DFT results

| Formula | Space group | System | Method | Result |
|---|---|---|---|---|
| TaNbO₄ | Pmmm | +1.2% uniaxial strain along [010] | r²SCAN | longest distance from Ta to its first shell of neighbours 2.092 Å; mean transverse strain -0.259 % |
| GdIr2Ga3 | Cmcm | - | PBE+U | volume 18 Å³/atom |